compound & space group & system & functional & calculated bandgap energy [eV] \\
\hline
Sc8PdCu2 & C2/m & (110) surface, 4.5 Å film & HSE06 & 0.0 \\